Computed values

La,Ti-codoped t-Hf₀.₅Zr₀.₅O₂ (P42/nmc) with 6.25% La and 3.12% Ti on the cation sublattice and 1.56% of O sites vacant for charge compensation, stress-free, one quasi-random Zr15Hf14La2TiO63 cell
functional: r²SCAN
remark: not checked against measurements
calculated bandgap (counting any defect levels): 3.94 eV

perovskite SrTiO₃ with 1 Sr replaced by Ba in a supercell of 4 formula units, (110) film at 0% biaxial strain, space group Pm
functional: PBEsol
remark: not checked against measurements; for one orientation of the dopants
calculated bandgap: 2.04 eV

Si(100)-(2×1), with one H on each dimer atom, surface Si atom (bonded to 3 Si, and to Si of the adsorbate; level with the adsorbate-free surface's top heavy atom) beside the adsorbed product of the step Si-H* + Si(OEt)4 → Si-Si(OEt)3* + EtOH, coverage 0.85 per nm²
functional: HSE06 ΔSCF on r2SCAN+rVV10 geometries
remark: its lab check passed, but had no case like this; the product may have lower forms
Si 2p3/2 binding energy (referenced to the vacuum level of the adsorbate-free surface, calibrated to one measured line): 103.95 eV
Si 2p3/2 BE shift from the substrate signal: 0.03 eV

removal of one hydrogen atom from an isolated CHBrI molecule to leave CBrI
functional: PBE0-D3(BJ)//ωB97X-D3(BJ)
remark: not checked against measurements
bond dissociation energy (BDE) at 0 K: 3.89 eV

amorphous GaZnO_x (Ga/Zn = 1/5), O atom (neighbours Zn at 1.94 Å (which has 4 O), Zn at 1.99 Å (4 O), Zn at 2.00 Å (4 O), Ga at 2.09 Å (5 O); 2.42 Å from the defect) at interstitial H (charge 0; as H on metal; nearest metals Zn at 1.7 Å, Zn at 1.7 Å, Zn at 2.4 Å, Ga at 3.0 Å and Ga at 3.3 Å)
functional: LAK on r2SCAN geometries
remark: a learned potential made the glass; this form is never the stable one in HSE06
Fermi contact coupling A_iso of ¹⁷O: -28.1 MHz
smallest-magnitude principal component of the oxygen-17 hyperfine interaction: -8.7 MHz
intermediate-magnitude principal value of the ¹⁷O hyperfine tensor: -8.9 MHz
¹⁷O hyperfine tensor eigenvalue of greatest magnitude: -66.6 MHz

gas-phase dissociative ionization e⁻ + Ru(C2Me2)(CO)4 → Ru(CO)4⁺ + MeC≡CMe + 2 e⁻, C2Me2: 2-butyne
functional: B2GP-PLYP-D3(BJ)//ωB97X-D3(BJ)
remark: not checked against measurements
thermochemical threshold Eth(0 K): 8.91 eV

hydroxylated α-Al2O3(0001), with 15.3 bridging OH per nm², etch step *Al + *OH + HF(g) + NH3(g) → *Al-F + H2O(g) + NH3(g) (HF turning OH into H2O, with NH3 as the proton's relay), 1.37 nm² cell
functional: transition-state theory on RPBE//r2SCAN+rVV10
remark: not checked against measurements; a lower path may exist; a surface atom is also pulled from its site; the products lie above the transition state
log10 of the unimolecular rate constant in s⁻¹ at 25 °C, adsorbed state to transition state: -20.9
log10 of the unimolecular rate constant in s⁻¹ at 250 °C, adsorbed state to transition state: -7.0
log10 of the unimolecular rate constant in s⁻¹ at 600 °C, adsorbed state to transition state: 0.4

gaseous ReH3, name: rhenium trihydride
functional: ωB97M-V without VV10//ωB97X-D3(BJ)
remark: a ground state's spin is unsure
dipole moment μ: 0.02 D